DFT results

Compound & Space group & Theory & Result \\
\hline
La$_3$CrWO$_6$S$_3$ & #176 & r²SCAN & ⟨q$_{Bader}$⟩(La) 2.15 e; ⟨q$_{Bader}$⟩(Cr) 1.36 e; ⟨q$_{Bader}$⟩(W) 3.06 e; ⟨q$_{Bader}$⟩(O) -1.24 e; ⟨q$_{Bader}$⟩(S) -1.14 e \\
Sc4MoRu5 & P4/mmm & r²SCAN & ⟨q$_{Bader}$⟩(Sc) 1.48 e; ⟨q$_{Bader}$⟩(Mo) 0.72 e; ⟨q$_{Bader}$⟩(Ru) -1.33 e \\